Computed values

Crystal & Space group & Theory & Calculated energy band gap [eV] \\
\hline
Y$_2$ScIrW$_2$O$_{12}$ & P2$_1$ & HSE06 hybrid DFT & 2.30 \\